Calculated properties

Within HSE06, an N vacancy near the Si<sub>3</sub>N<sub>4</sub>/GaN interface, polar faces of GaN (a-Si<sub>3</sub>N<sub>4</sub>/GaN(000-1) N-face, interface 2, 1.8 Å into the a-Si<sub>3</sub>N<sub>4</sub>, site bonded to 3 Si) (remark: one site in one model) is found to have a total spin magnetization in charge state +1 of 0.00 Bohr magnetons and a shortest Si-Si distance across the vacancy in charge state +1 of 2.54 Å.
Within DD-r²SCAN, a Sn-for-In substitution in cubic InP (F-43m) (most stable geometry for each charge state) is found to have a charge-state +1 relaxation volume, Fermi level pinned to the valence band edge of 1.6 Å^3, a relaxation volume ΔV<sub>rel</sub> of the +1 charge state, Fermi energy at the conduction band edge of 15.6 Å^3, a slope of defect formation energy vs. (001) biaxial tensile strain, charge state +1, Fermi level at VBM of -6 meV/% and a dE^f/dε under [110] uniaxial tension, charge state +1, E<sub>F</sub> = E<sub>V</sub> of -3 meV/%.
Sn on La's site in hexagonal La2O3 (P-3m1) (net spin 1 μB at charge 0 and 0 μB at charge -1) was studied in DD-r²SCAN (remark: one charge is never the lowest (negative U); such values missed their lab check), where its E<sub>rel</sub> (q = 0, from the q = -1 geometry) equals 1.31 eV, its Huang–Rhys factor in charge state 0, starting from the geometry of charge state -1 equals 33, its effective vibrational quantum ħΩ at charge 0 along the generalized coordinate Q between charge states 0 and -1 equals 35 meV, its E<sub>rel</sub> (q = -1, from the q = 0 geometry) equals 1.32 eV, its Huang–Rhys factor in charge state -1, starting from the geometry of charge state 0 equals 38 and its effective vibrational quantum ħΩ at charge -1 along the generalized coordinate Q between charge states 0 and -1 equals 31 meV.
Within ωB97M-V//ωB97X-D3(BJ), the gas-phase dissociation TiPh(OMe)3⁺ → TiPh(OMe)2⁺ (rearranged) + OCH3 (remark: not checked against measurements) is found to have a dissociation energy at 0 K of 2.64 eV.
Within a collision-limit estimate on r²SCAN-D4//PBE0-D3(BJ), the gas-phase reaction [ZnMe(OMe)]2 → 2 ZnMe(OMe) (remark: not checked against measurements) is found to have a log10 k<sub>∞</sub> (s⁻¹), upper bound, 200 °C of 1.8, a log10 k<sub>∞</sub> (s⁻¹), upper bound, 300 °C of 4.7 and a log10 k<sub>∞</sub> (s⁻¹), upper bound, 400 °C of 6.8.
An O atom (bonded to 1 In and 3 Zn at 1.92 to 2.18 Å) in amorphous 5:1:6 indium-gallium-zinc oxide (defect-free quenched configuration #6) was studied in r²SCAN with semicore states (remark: such values missed their lab check; a learned potential made the glass), where its C_Q(¹⁷O) equals -1.73 MHz.
The band of the Si-N stretch of NH bonded to Hf and Si (one mode per cell) at the reacting site after the step N-H* + Hf(NEtMe)4 → N-Hf(NEtMe)3* + HNEtMe on α-cristobalite SiO2(101) with 4.9 NH2 per nm² (1.6 nm² cell) was studied in rev-vdW-DF2 (remark: one of several forms of this termination; the product may have lower forms), where its average interatomic distance in the bonds that stretch equals 1.702 Å.
Within HSE06 on r²SCAN geometries, an O atom (bonded to 3 Ga; 2.61 Å from the defect) at an O vacancy (charge 0; the missing O was bonded to 2 Ga and 1 Zn; nearest metals Ga at 1.2 Å, Ga at 1.5 Å, Zn at 2.7 Å, Ga at 3.5 Å and Zn at 3.6 Å) in amorphous Ga-Zn oxide (Ga:Zn = 2:1) (remark: such values missed their lab check; a learned potential made the glass; includes a lasting rearrangement of the glass) is found to have a C_Q(¹⁷O) of 5.67 MHz.
Al(N(CH3)2)2(acac) adsorbed on Al-terminated NiAl(100) (acac: acetylacetonate) was studied in detailed balance with unit sticking on r²SCAN+rVV10//rev-vdW-DF2 (remark: the same calculation in rev-vdW-DF2 missed its lab check on binding energies), where its common logarithm of the desorption rate coefficient k<sub>des</sub> in s⁻¹ at 200 °C equals -25.5, its common logarithm of the desorption rate coefficient k<sub>des</sub> in s⁻¹ at 300 °C equals -17.3 and its common logarithm of the desorption rate coefficient k<sub>des</sub> in s⁻¹ at 400 °C equals -11.5.
Within HISS, an O vacancy near the interface of SiO2 on the polar faces of Al0.25Ga0.75N (1.0 Å into the amorphous SiO2 from interface 1, the metal face, (0001), of Al0.25Ga0.75N against SiO2) (remark: one site in one model; a metastable level in HSE06; the same calculation in HSE06 missed its lab check) is found to have a trap energy E<sub>T</sub> − E<sub>V</sub> for the +1/0 transition, with respect to the Al<sub>0.25</sub>Ga<sub>0.75</sub>N valence band of 2.35 eV.
the gas-phase ligand exchange SnH2Cl2 + SiH4 → SnH3Cl + SiH3Cl was studied in transition-state theory with Eckart tunneling on CCSD(T)//ωB97X-D3(BJ) (remark: not checked against measurements; its basis overbinds saddles with such heavy atoms, so the barrier is probably too low), where its log10 of the high-pressure-limit rate constant (cm³ molecule⁻¹ s⁻¹) at 100 °C equals -32.9, its log10 of the high-pressure-limit rate constant (cm³ molecule⁻¹ s⁻¹) at 200 °C equals -28.7, its log10 of the high-pressure-limit rate constant (cm³ molecule⁻¹ s⁻¹) at 300 °C equals -25.9 and its log10 of the high-pressure-limit rate constant (cm³ molecule⁻¹ s⁻¹) at 400 °C equals -23.9.
An O atom (bonded to 1 Ga and 3 Zn; to 1 Ga and 2 Zn without the defect; 2.61 Å from the defect) at an O vacancy holding one H (charge -1; as H on metal; the missing O was bonded to 4 Zn; nearest metals Zn at 1.7 Å, Zn at 2.0 Å, Zn at 2.3 Å, Zn at 2.7 Å and Zn at 3.3 Å) in a-GaZnO (Ga:Zn = 1:2) was studied in HSE06 on r²SCAN geometries (remark: such values missed their lab check; a learned potential made the glass; it may ionize in a larger cell; metals trap two of the electrons, and in HSE06 such forms are almost never as stable as charge +1; includes a lasting rearrangement of the glass; the sign means little, as η is near 1), where its C_Q(¹⁷O) equals 2.73 MHz.
Ta_i in a-SiCN:H ([H] = 39 at.%) (Fermi level at the middle of the band gap) was studied in HSE06 on r²SCAN geometries (remark: not checked against measurements; the glass is a bond-switching model; no lower charge was tried), where its minimum-energy charge state q equals 1 e.
Within HSE06, a regular Si-O bond near the Al<sub>2</sub>O<sub>3</sub>/4H-SiC(0001) interface (0.0 Å into the amorphous Al2O3 from interface 1, the Si face, (0001), of 4H-SiC against Al2O3, total charge 0, reaction: Si-O + H2 → Si-H + H-O) (remark: one path at one site in one model; not checked against measurements) is found to have an activation energy of the forward reaction of 2.31 eV, a reverse barrier of 1.15 eV and a reaction energy, ΔE of 1.17 eV.
The B interstitial in orthorhombic ZrSi<sub>2</sub> (zirconium silicide) (Cmcm) (B on the Si site with the host atom pushed off it, p(B<sub>2</sub>H<sub>6</sub>) = p(H<sub>2</sub>) = 1 bar, assuming no compound formation) was studied in r²SCAN+rVV10 on rescaled r²SCAN geometries (remark: not checked against measurements), where its base-10 logarithm of the solid solubility of boron at 100 °C in atoms per matrix atom equals -25.5, its base-10 logarithm of the solid solubility of boron at 400 °C in atoms per matrix atom equals -11.9 and its base-10 logarithm of the solid solubility of boron at 800 °C in atoms per matrix atom equals -5.5.
an O vacancy with added H and F near the interface of HfO2/SiO2 on Si0.75Ge0.25(001) strained to Si (a-SiO<sub>2</sub> region, distance d = 0.1 Å from interface 1, SiO<sub>2</sub> on the top Si<sub>0.75</sub>Ge<sub>0.25</sub>(001) face) was studied in HSE06 (remark: one site in one model), where its total spin magnetization in charge state 0 equals 0.00 Bohr magnetons.